Relaxed structures from a DFT study of a Si vacancy near the interface of SiO2 on 4H-SiC(1-100)

They can include metastable forms and reference structures, such as a clean host or a free molecule. Learned potentials proposed many of the starting structures, and made any amorphous part.

A periodic cell (C80H4O69Si111, charge +2), relaxed in r2SCAN:
264
Lattice="12.3112 0 0 0 10.0772 0 -0.1149 0.7693 25.09" pbc="T T T"
Si 7.612 5.164 0.177
Si 4.517 5.273 0.168
C 7.748 7.07 0.207
C 1.47 7.176 0.245
C 4.591 7.187 0.156
H 3.012 10.023 0.177
Si 10.737 5.142 0.348
Si 1.467 5.286 0.311
C 10.725 7.034 0.38
Si 6.148 7.766 1.045
Si 6.084 2.693 1.143
Si 3.014 2.78 1.118
C 9.14 4.541 1.138
C 6.066 4.573 1.059
Si 3.038 7.754 1.118
Si 9.173 2.699 1.234
Si 12.281 2.65 1.159
C 12.287 4.535 1.183
C 3.026 4.67 1.19
Si 9.196 7.755 1.202
Si 12.262 7.757 1.188
C 3.018 9.624 1.202
C 12.202 9.636 1.218
C 6.149 9.651 1.179
C 9.164 9.653 1.213
Si 1.472 0.193 2.037
Si 4.571 0.2 2.006
C 1.515 2.084 2.034
C 4.542 2.094 2.017
Si 7.636 0.194 2.106
Si 10.692 0.19 2.122
C 7.619 2.086 2.089
C 10.729 2.084 2.086
Si 3.033 5.24 2.944
Si 6.103 5.21 2.868
Si 9.174 5.211 2.914
Si 12.271 5.204 2.948
C 3.034 7.129 2.918
C 6.136 7.111 2.859
C 9.191 7.108 2.962
C 12.261 7.106 2.958
Si 1.501 2.707 3.807
Si 4.553 2.697 3.798
Si 7.651 2.706 3.834
Si 10.74 2.715 3.834
C 1.503 4.594 3.845
C 4.585 4.585 3.811
C 7.634 4.595 3.815
C 10.718 4.602 3.83
Si 1.493 7.743 3.82
Si 4.582 7.727 3.761
Si 7.649 7.725 3.808
C 1.467 9.631 3.822
C 4.553 9.617 3.805
Si 10.723 7.739 3.85
C 7.632 9.612 3.912
C 10.683 9.631 3.91
Si 3.006 0.178 4.68
Si 6.058 0.17 4.67
Si 12.255 0.193 4.726
C 6.112 2.043 4.717
C 3.033 2.07 4.699
C 9.194 2.097 4.727
C 12.274 2.087 4.717
Si 9.153 0.223 4.794
Si 1.503 5.223 5.611
Si 4.596 5.177 5.585
Si 7.664 5.208 5.594
Si 10.729 5.235 5.606
C 1.495 7.117 5.608
C 4.578 7.101 5.562
C 7.654 7.145 5.605
C 10.71 7.149 5.636
Si 6.092 7.661 6.448
Si 6.166 2.616 6.482
Si -0.017 2.723 6.481
Si 3.047 2.696 6.46
Si 9.245 2.687 6.494
C 6.153 4.532 6.482
C 3.059 4.585 6.498
C 9.198 4.581 6.5
C 12.269 4.61 6.503
Si 3.034 7.722 6.48
Si 12.269 7.743 6.512
Si 9.179 7.781 6.541
C 3.024 9.611 6.454
C 12.259 9.634 6.5
C 9.053 9.741 6.658
C 4.615 2.041 7.32
Si 4.54 10.241 7.313
Si 10.786 0.23 7.444
C 7.776 1.845 7.42
C 1.512 2.082 7.36
C 10.782 2.106 7.412
Si 1.497 10.27 7.382
C 8.083 0.34 7.603
Si 6.143 5.211 8.232
C 6.161 7.149 8.221
Si -0.032 5.237 8.29
Si 3.063 5.224 8.284
Si 9.232 5.228 8.273
C -0.021 7.129 8.293
C 3.074 7.12 8.263
C 9.238 7.122 8.275
C 7.748 9.748 8.916
Si 1.507 2.71 9.134
Si 4.612 2.713 9.082
C 7.678 4.587 9.083
Si 4.631 7.731 9.136
Si 7.718 7.793 9.096
C 1.528 9.637 9.149
C 4.652 9.614 9.06
Si 7.694 2.696 9.155
Si 10.785 2.742 9.205
C 1.506 4.598 9.153
C 4.625 4.604 9.155
C 10.748 4.624 9.222
Si 1.531 7.748 9.162
Si 10.76 7.753 9.2
C 10.791 9.65 9.186
C 3.079 2.059 9.908
Si 6.178 10.316 9.915
C 6.128 2.101 9.954
C 9.235 2.106 10.046
Si 3.09 10.243 9.99
C 0.011 2.111 10.117
Si 0.017 10.286 10.105
Si 9.29 10.322 10.057
Si 7.668 5.257 10.835
Si 1.504 5.247 10.93
C 1.541 7.139 10.934
C 4.687 7.127 10.908
C 7.704 7.18 10.881
Si 4.666 5.234 10.983
Si 10.745 5.277 11.038
C 10.737 7.169 10.998
Si 3.063 2.715 11.617
Si 6.088 2.704 11.72
C 3.058 4.602 11.742
C 6.192 9.7 11.673
Si 9.239 2.717 11.825
C 6.23 4.578 11.844
C 9.139 4.593 11.78
Si 3.137 7.708 11.773
Si -0.003 7.778 11.824
Si 6.199 7.828 11.795
C 3.115 9.582 11.763
C 9.238 9.713 11.812
Si 0.013 2.772 11.947
C -0.022 4.665 11.938
Si 9.196 7.838 11.862
C 0.013 9.641 11.886
C 4.544 2.105 12.582
C 7.626 2.141 12.625
Si 4.641 10.295 12.605
Si 7.67 10.353 12.649
C 1.642 2.06 12.651
C 10.762 2.105 12.733
Si 1.608 10.232 12.691
Si 10.792 10.309 12.799
O 8.706 4.974 13.145
O 3.32 6.937 13.219
O -0.05 7.119 13.318
O 6.398 7.522 13.415
Si 7.164 4.475 13.529
Si 3.019 5.348 13.461
O 8.978 7.582 13.481
Si 0.102 5.523 13.639
H 10.703 2.484 13.765
O 2.154 2.532 13.946
O 7.314 2.856 13.874
H 4.725 9.801 13.992
Si 3.798 2.779 14.137
O 1.591 5.263 14.194
O 1.781 9.7 14.202
O 7.61 9.737 14.152
O 4.036 4.407 14.315
Si 7.66 8.108 14.323
O 10.821 9.815 14.35
O 11.396 5.101 14.808
O 6.632 5.156 14.848
O 4.242 2.072 15.487
O 2.811 7.732 15.739
Si 1.784 8.995 15.665
O 7.654 7.833 15.909
O 0.25 8.526 15.931
Si 11.196 9.409 15.892
Si 11.357 4.695 16.384
Si 6.126 5.167 16.39
O 11.03 3.11 16.456
O 5.092 6.411 16.476
O 9.959 8.676 16.591
O 2.298 10.103 16.739
O 11.529 0.629 16.769
Si 3.996 7.523 16.848
Si 4.226 2.833 16.927
O 5.514 3.782 16.956
O 2.977 3.849 17.077
O 0.486 4.937 17.12
O 10.164 5.479 17.115
O 4.633 9.022 17.104
O 7.471 5.26 17.223
Si 8.505 8.361 17.236
Si 11.708 2.038 17.466
O 0.947 2.426 17.709
Si 3.597 10.148 17.729
Si 1.557 3.926 17.828
O 4.192 1.567 17.938
O 7.773 9.649 17.947
Si 8.819 5.542 18.017
O 3.245 7.101 18.224
O 8.665 7.152 18.337
O 11.035 2.125 18.924
O 8.895 4.378 19.161
O 3.175 9.594 19.193
O 1.829 4.336 19.365
Si 8.012 10.212 19.488
Si 3.321 8.015 19.565
O 9.583 9.788 19.615
O 7.889 1.793 19.776
O 4.802 7.775 20.16
Si 8.562 3.251 20.314
O 11.678 8.151 20.35
Si 11.281 2.155 20.526
O 2.074 7.613 20.484
O 7.004 9.322 20.461
Si 10.662 9.374 20.739
Si 1.207 4.332 20.855
O 0.208 3.071 21.001
O 9.909 2.792 21.097
O 0.387 5.726 21.055
Si 0.596 7.335 21.065
Si 6.104 8.076 21.06
O 11.528 10.715 21.055
O 6.931 6.686 21.246
O 7.782 4.177 21.441
O 2.433 4.136 21.939
O 9.665 8.983 21.949
Si 7.792 5.645 22.155
O 9.231 6.423 22.372
O 5.492 8.359 22.533
O 0.593 7.88 22.581
Si 9.366 7.896 23.067
O 2.913 8.957 23.125
Si 2.733 4.495 23.48
Si 1.379 8.78 23.64
Si 4.455 8.925 23.603
O 7.294 5.465 23.713
O 0.744 10.294 23.712
O 4.083 5.408 23.759
O 4.929 10.495 23.768
O 7.621 0.888 23.877
O 10.462 0.855 23.917
O 1.447 5.405 23.913
O 7.993 8.253 23.919
H 10.679 5.483 24.033
O 10.64 8.128 24.058
Si 11.954 1.03 24.574
Si 6.147 1.115 24.559
Si 9.04 1.202 24.614
O 2.852 3.252 24.571
O 12.193 2.649 24.778
O 5.945 2.724 24.763
O 9.052 2.823 24.831

A periodic cell (C80H4O69Si111, charge +2), relaxed in r2SCAN:
264
Lattice="12.3112 0 0 0 10.0772 0 -0.1149 0.7693 25.09" pbc="T T T"
Si 7.624 5.171 0.178
Si 4.528 5.283 0.171
C 7.763 7.076 0.207
C 4.606 7.196 0.159
H 3.064 10.044 0.216
Si 10.754 5.147 0.348
Si 1.482 5.295 0.319
C 1.492 7.187 0.253
C 10.745 7.04 0.377
Si 6.163 7.777 1.046
Si 6.098 2.701 1.143
Si 3.029 2.79 1.13
C 9.155 4.546 1.133
C 6.077 4.582 1.06
Si 3.061 7.768 1.132
Si 9.185 2.704 1.232
Si 12.293 2.657 1.177
C 12.3 4.541 1.191
C 3.039 4.681 1.198
Si 9.216 7.762 1.194
Si 12.283 7.765 1.19
C 3.054 9.636 1.238
C 12.228 9.645 1.227
C 6.168 9.66 1.171
C 9.193 9.657 1.192
Si 4.612 0.209 2.05
C 1.53 2.093 2.047
C 4.561 2.107 2.03
Si 1.499 0.2 2.058
Si 7.666 0.193 2.083
Si 10.709 0.191 2.121
C 7.635 2.089 2.083
C 10.731 2.086 2.105
Si 6.111 5.223 2.866
Si 9.184 5.217 2.907
C 3.06 7.149 2.936
C 6.15 7.12 2.858
Si 12.284 5.208 2.953
Si 3.046 5.259 2.95
C 9.211 7.111 2.954
C 12.283 7.111 2.962
Si 1.513 2.715 3.818
Si 4.566 2.719 3.807
Si 7.653 2.717 3.825
C 4.592 4.608 3.819
C 7.646 4.597 3.804
C 10.722 4.597 3.833
Si 7.666 7.732 3.795
Si 10.742 7.741 3.841
Si 1.515 7.755 3.832
Si 4.613 7.761 3.786
C 1.501 9.643 3.847
C 7.67 9.619 3.843
Si 10.74 2.711 3.856
C 1.512 4.604 3.854
C 4.629 9.649 3.863
C 10.704 9.631 3.91
Si 3.057 0.189 4.712
Si 6.186 0.18 4.749
Si 12.272 0.19 4.736
C 3.047 2.085 4.71
C 6.142 2.077 4.73
C 12.278 2.086 4.722
Si 9.145 0.176 4.775
C 9.163 2.076 4.774
Si 1.505 5.234 5.619
Si 4.579 5.24 5.58
Si 7.662 5.23 5.568
Si 10.743 5.235 5.596
C 1.512 7.131 5.622
C 4.61 7.147 5.587
C 7.67 7.112 5.586
C 10.738 7.137 5.625
Si 6.075 2.77 6.436
Si 3.038 2.713 6.464
Si 12.273 2.714 6.478
Si 9.221 2.761 6.506
C 3.057 4.601 6.502
C 6.129 4.614 6.471
C 9.196 4.616 6.493
C 12.263 4.602 6.506
Si 6.155 7.706 6.485
Si 9.19 7.702 6.501
Si -0.031 7.75 6.517
Si 3.059 7.75 6.495
C 3.084 9.639 6.491
C 12.246 9.639 6.512
C 6.352 9.662 6.607
C 8.998 9.661 6.626
C 4.619 2.073 7.331
C 1.494 2.084 7.363
C 10.718 2.084 7.407
C 7.678 9.787 7.375
Si 1.506 10.267 7.388
Si 4.644 10.252 7.384
Si 10.701 10.259 7.429
Si 6.109 5.229 8.243
C 6.139 7.11 8.245
Si 3.048 5.227 8.289
Si 9.226 5.237 8.273
Si 12.269 5.23 8.29
C -0.034 7.12 8.294
C 3.061 7.118 8.274
C 9.221 7.119 8.27
C 7.677 9.659 8.883
Si 1.489 2.704 9.134
Si 4.587 2.715 9.08
Si 7.678 2.76 9.1
C 7.66 4.614 9.077
Si 7.676 7.705 9.124
C 4.587 9.61 9.118
Si 10.767 2.721 9.192
C 1.491 4.591 9.156
C 4.607 4.595 9.166
C 10.732 4.607 9.214
Si 1.516 7.744 9.167
Si 4.61 7.727 9.151
Si 10.747 7.743 9.197
C 1.503 9.631 9.157
C 10.77 9.631 9.176
C 3.058 2.049 9.906
C 6.137 2.067 9.886
Si 6.136 10.259 9.906
C 9.186 2.072 9.963
Si 3.056 10.229 10.014
Si 9.219 10.265 9.971
C -0.012 2.099 10.108
Si -0.013 10.273 10.094
Si 7.649 5.242 10.842
Si 1.485 5.239 10.931
C 1.522 7.129 10.938
C 4.665 7.115 10.924
C 7.684 7.152 10.907
Si 4.644 5.223 10.988
Si 10.73 5.261 11.031
C 10.718 7.152 10.993
Si 3.039 2.705 11.611
Si 6.083 2.682 11.683
C 3.037 4.591 11.744
C 6.17 9.683 11.675
Si 9.203 2.688 11.768
C 6.214 4.553 11.833
C 9.123 4.567 11.757
Si 3.113 7.7 11.785
Si -0.023 7.766 11.822
Si 6.174 7.812 11.809
C 3.083 9.571 11.786
C 9.206 9.697 11.766
Si -0.01 2.76 11.937
C -0.042 4.652 11.936
Si 9.181 7.825 11.86
C -0.013 9.629 11.878
C 1.62 2.048 12.646
C 4.534 2.093 12.555
C 7.608 2.115 12.594
Si 4.619 10.283 12.605
Si 7.654 10.33 12.627
C 10.724 2.086 12.686
Si 1.578 10.221 12.7
Si 10.757 10.291 12.769
O 8.699 4.935 13.128
O 3.294 6.926 13.23
O 12.243 7.107 13.316
O 6.381 7.513 13.428
Si 7.156 4.442 13.52
Si 2.998 5.335 13.463
O 8.964 7.571 13.48
Si 0.082 5.511 13.638
H 10.625 2.477 13.71
O 7.306 2.822 13.848
O 2.15 2.522 13.934
H 4.716 9.809 13.999
Si 3.795 2.77 14.119
O 7.608 9.732 14.138
O 1.57 5.243 14.195
O 1.744 9.701 14.215
O 4.027 4.398 14.306
Si 7.65 8.105 14.324
O 10.79 9.812 14.327
O 6.634 5.124 14.841
O 11.376 5.094 14.808
O 4.237 2.066 15.471
O 2.777 7.721 15.745
Si 1.753 8.986 15.672
O 7.634 7.836 15.91
O 0.217 8.519 15.927
Si 11.17 9.413 15.872
Si 11.34 4.694 16.385
Si 6.112 5.16 16.379
O 5.073 6.403 16.44
O 11.01 3.112 16.459
O 9.935 8.684 16.579
O 11.513 0.634 16.744
O 2.272 10.09 16.747
Si 3.981 7.514 16.834
Si 4.211 2.827 16.912
O 5.499 3.777 16.947
O 2.961 3.843 17.062
O 0.469 4.935 17.122
O 10.143 5.482 17.109
O 4.616 9.017 17.079
O 7.447 5.269 17.225
Si 8.489 8.365 17.236
Si 11.695 2.035 17.459
O 0.935 2.424 17.7
Si 3.585 10.139 17.719
Si 1.545 3.922 17.824
O 4.177 1.56 17.921
Si 8.801 5.545 18.015
O 7.765 9.653 17.952
O 3.258 7.09 18.225
O 8.652 7.155 18.334
O 11.031 2.116 18.92
O 8.881 4.379 19.155
O 3.186 9.585 19.188
O 1.828 4.332 19.361
Si 8.015 10.212 19.493
Si 3.333 8.008 19.564
O 9.586 9.783 19.612
O 7.893 1.792 19.78
O 4.814 7.771 20.16
Si 8.563 3.252 20.315
O 11.688 8.152 20.355
Si 11.285 2.155 20.522
O 2.086 7.608 20.483
O 7.011 9.322 20.467
Si 10.669 9.374 20.738
Si 1.213 4.333 20.856
O 0.212 3.072 20.995
O 9.915 2.798 21.092
O 0.397 5.729 21.061
Si 0.608 7.338 21.071
Si 6.114 8.074 21.063
O 11.533 10.716 21.051
O 6.944 6.686 21.245
O 7.789 4.178 21.446
O 2.436 4.138 21.945
O 9.672 8.986 21.948
Si 7.803 5.647 22.158
O 9.243 6.424 22.375
O 5.502 8.352 22.537
O 0.612 7.89 22.585
Si 9.378 7.899 23.067
O 2.93 8.964 23.125
Si 2.74 4.501 23.485
Si 1.399 8.789 23.645
Si 4.471 8.932 23.606
O 7.303 5.47 23.715
O 0.768 10.305 23.72
O 4.089 5.416 23.763
O 4.949 10.501 23.757
O 7.639 0.904 23.875
O 10.492 0.868 23.906
O 1.456 5.412 23.92
O 8.005 8.259 23.917
H 10.703 5.487 24.033
O 10.654 8.133 24.055
Si 11.976 1.039 24.581
Si 6.161 1.124 24.556
Si 9.067 1.208 24.602
O 2.861 3.262 24.583
O -0.107 2.659 24.796
O 5.954 2.733 24.763
O 9.08 2.83 24.83

A periodic cell (C80H4O69Si111), relaxed in r2SCAN:
264
Lattice="12.3112 0 0 0 10.0772 0 -0.1149 0.7693 25.09" pbc="T T T"
Si 7.62 5.173 0.185
Si 4.524 5.286 0.171
C 7.757 7.078 0.203
C 1.482 7.188 0.236
C 4.601 7.2 0.152
H 3.011 10.035 0.159
Si 10.744 5.149 0.349
Si 1.473 5.298 0.309
C 10.737 7.041 0.373
Si 6.09 2.701 1.133
Si 3.018 2.791 1.117
C 9.148 4.548 1.128
C 6.071 4.585 1.05
Si 3.049 7.771 1.125
Si 6.159 7.781 1.052
Si 9.178 2.704 1.225
Si 12.288 2.656 1.159
C 12.295 4.542 1.173
C 3.028 4.684 1.18
Si 9.209 7.765 1.199
Si 12.275 7.766 1.185
C 3.029 9.639 1.184
C 12.223 9.643 1.197
C 6.162 9.665 1.155
C 9.184 9.66 1.179
Si 1.49 0.202 2.04
Si 4.58 0.215 2.003
C 1.521 2.094 2.03
C 4.542 2.112 1.994
Si 7.658 0.198 2.089
Si 10.71 0.192 2.101
C 7.626 2.095 2.066
C 10.736 2.085 2.073
Si 6.105 5.227 2.873
Si 9.176 5.218 2.916
Si 12.277 5.205 2.948
Si 3.038 5.26 2.943
C 3.046 7.148 2.914
C 6.145 7.126 2.853
C 12.28 7.108 2.945
C 9.203 7.115 2.95
Si 1.504 2.713 3.815
Si 4.557 2.722 3.787
Si 7.641 2.716 3.826
Si 10.734 2.703 3.835
C 1.505 4.603 3.84
C 4.577 4.612 3.799
C 7.64 4.603 3.8
C 10.723 4.59 3.814
Si 7.66 7.744 3.816
Si 10.741 7.735 3.844
Si 1.508 7.754 3.825
Si 4.598 7.766 3.777
C 1.489 9.642 3.82
C 7.657 9.631 3.848
C 4.575 9.652 3.778
C 10.723 9.624 3.867
Si 3.04 0.193 4.695
Si 6.113 0.214 4.691
Si 12.27 0.189 4.731
C 3.035 2.09 4.697
C 6.094 2.098 4.672
C 9.189 2.08 4.715
C 12.274 2.086 4.713
Si 9.165 0.192 4.765
Si 1.501 5.232 5.615
Si 4.578 5.239 5.576
Si 7.653 5.226 5.588
Si 10.739 5.216 5.596
C 1.51 7.126 5.607
C 4.591 7.134 5.564
C 7.671 7.123 5.593
C 10.755 7.104 5.61
Si 6.096 2.694 6.444
C 5.966 9.614 6.38
Si 3.03 2.716 6.47
Si 9.204 2.681 6.488
Si 12.27 2.707 6.489
C 3.047 4.605 6.493
C 6.107 4.604 6.457
C 9.203 4.592 6.482
C 12.268 4.595 6.501
Si -0.031 7.744 6.508
Si 9.206 7.727 6.513
Si 3.058 7.752 6.482
Si 6.151 7.768 6.481
C -0.024 9.632 6.505
C 3.03 9.638 6.476
C 9.355 9.561 6.477
C 4.566 2.094 7.327
C 7.626 2.246 7.336
C 1.49 2.086 7.364
C 10.746 2.086 7.405
Si 1.505 10.271 7.387
Si 4.584 10.287 7.36
Si 10.749 10.27 7.435
Si 6.128 5.224 8.229
C 6.158 7.122 8.242
Si 3.059 5.229 8.282
Si 9.218 5.212 8.268
Si 12.268 5.226 8.287
C -0.026 7.119 8.293
C 3.072 7.124 8.269
C 9.232 7.097 8.277
Si 1.492 2.702 9.135
Si 4.596 2.714 9.081
Si 7.664 2.679 9.128
C 7.66 4.591 9.099
Si 4.635 7.739 9.139
Si 7.701 7.736 9.139
C 4.607 9.621 9.115
Si 10.758 2.712 9.195
C 1.497 4.592 9.155
C 4.614 4.6 9.168
C 10.738 4.6 9.219
Si 1.526 7.746 9.159
Si 10.745 7.744 9.194
C 1.517 9.633 9.164
C 10.789 9.632 9.198
C 7.738 9.569 9.285
C 3.06 2.052 9.919
C 6.11 2.07 9.96
C 9.206 2.075 10.029
Si 3.076 10.231 10.013
Si 6.152 10.272 9.951
C -0.006 2.098 10.118
Si -0.001 10.271 10.102
Si 9.253 10.272 10.055
Si 7.658 5.224 10.849
Si 1.494 5.238 10.924
C 1.532 7.128 10.938
C 4.677 7.116 10.927
C 7.698 7.124 10.938
Si 4.658 5.223 10.982
Si 10.73 5.256 11.027
C 10.728 7.148 11.003
Si 3.046 2.701 11.618
Si 6.077 2.672 11.715
C 3.045 4.589 11.75
C 6.161 9.677 11.744
Si 9.221 2.682 11.802
C 9.133 4.558 11.782
Si 3.126 7.698 11.779
Si -0.015 7.765 11.821
Si 6.19 7.802 11.823
C 3.091 9.57 11.797
Si -0.003 2.755 11.937
C 6.215 4.546 11.86
C -0.033 4.65 11.936
Si 9.191 7.816 11.883
C 0 9.627 11.898
C 9.251 9.694 11.86
C 4.526 2.089 12.595
C 7.614 2.115 12.634
Si 4.612 10.277 12.643
C 1.624 2.049 12.657
C 10.748 2.089 12.728
Si 1.587 10.221 12.698
Si 7.667 10.326 12.671
Si 10.783 10.293 12.811
O 8.705 4.942 13.152
O 3.296 6.926 13.235
O -0.057 7.106 13.324
Si 7.161 4.445 13.525
Si 3.002 5.334 13.458
O 6.39 7.496 13.456
O 8.983 7.558 13.516
Si 0.093 5.507 13.623
H 10.676 2.485 13.751
O 7.315 2.832 13.888
O 2.135 2.522 13.958
H 4.668 9.811 14.045
Si 3.78 2.771 14.132
O 1.575 5.246 14.203
O 1.741 9.714 14.229
O 7.613 9.718 14.188
O 4.017 4.4 14.331
Si 7.661 8.089 14.337
O 10.84 9.83 14.384
O 11.388 5.088 14.806
O 6.651 5.123 14.865
O 4.216 2.071 15.496
O 2.804 7.738 15.746
Si 1.771 8.995 15.672
O 7.653 7.811 15.932
Si 11.197 9.405 15.91
O 0.247 8.514 15.973
Si 11.341 4.681 16.371
Si 6.118 5.159 16.388
O 11.027 3.093 16.457
O 5.086 6.409 16.466
O 9.961 8.668 16.612
O 11.524 0.609 16.822
Si 3.996 7.525 16.839
O 2.289 10.097 16.757
Si 4.208 2.835 16.925
O 5.497 3.782 16.966
O 2.964 3.856 17.091
O 0.459 4.93 17.132
O 10.135 5.455 17.099
O 4.632 9.024 17.106
Si 8.506 8.349 17.243
O 7.435 5.264 17.269
Si 11.703 2.034 17.479
O 0.943 2.424 17.722
Si 3.594 10.149 17.73
Si 1.541 3.928 17.835
O 4.181 1.571 17.944
Si 8.807 5.534 18.023
O 7.774 9.638 17.96
O 3.253 7.1 18.222
O 8.676 7.143 18.352
O 11.032 2.154 18.937
O 8.901 4.368 19.165
O 3.186 9.593 19.2
O 1.814 4.342 19.371
Si 8.018 10.207 19.496
Si 3.334 8.012 19.563
O 9.593 9.798 19.614
O 7.891 1.79 19.782
O 4.818 7.772 20.148
Si 8.562 3.249 20.324
O 11.693 8.161 20.338
Si 11.283 2.164 20.538
O 2.085 7.603 20.478
O 7.014 9.319 20.47
Si 10.674 9.379 20.738
Si 1.206 4.345 20.867
O 0.204 3.084 21.016
O 11.541 10.72 21.045
O 9.905 2.788 21.112
O 0.382 5.739 21.057
Si 0.606 7.346 21.068
Si 6.11 8.071 21.067
O 6.935 6.679 21.238
O 7.782 4.18 21.441
O 2.438 4.155 21.937
O 9.675 8.981 21.938
Si 7.8 5.65 22.161
O 9.24 6.431 22.351
O 5.487 8.347 22.529
O 0.606 7.905 22.572
Si 9.373 7.899 23.066
O 2.927 8.968 23.112
Si 2.737 4.516 23.485
Si 1.395 8.796 23.644
Si 4.466 8.934 23.611
O 7.306 5.475 23.711
O 0.759 10.31 23.689
O 4.955 10.502 23.735
O 4.088 5.426 23.75
O 7.638 0.906 23.854
O 10.484 0.874 23.888
O 1.45 5.43 23.898
O 7.996 8.251 23.901
H 10.688 5.5 24.03
O 10.648 8.135 24.046
Si 6.163 1.125 24.55
Si 11.971 1.042 24.566
Si 9.061 1.212 24.599
O 2.847 3.268 24.56
O 5.953 2.735 24.742
O -0.104 2.661 24.767
O 9.072 2.834 24.813
